When Rb2KCdF5 (Immm) is calculated with DFT (r2SCAN), the nearest-neighbour Cd–F distance is 2.16 Å, the nearest-neighbour Rb–F distance is 2.72 Å and the nearest-neighbour K–F distance is 3.13 Å.
When GdYb(PO4)2 (I-4m2) is calculated with DFT (r2SCAN), the nearest-neighbour P–O distance is 1.54 Å, the nearest-neighbour Yb–O distance is 2.31 Å and the nearest-neighbour Gd–O distance is 2.33 Å.
We ran DFT (r2SCAN) on Na3PaSn2S6 (C2/m) and found that its nearest-neighbour Pa–S distance is 2.66 Å, its nearest-neighbour Sn–S distance is 2.86 Å and its nearest-neighbour Na–S distance is 2.88 Å.
When Rb2KSnF6 (R-3m) is calculated with DFT (r2SCAN), the nearest-neighbour Sn–F distance is 1.97 Å, the nearest-neighbour K–F distance is 2.53 Å and the nearest-neighbour Rb–F distance is 2.71 Å.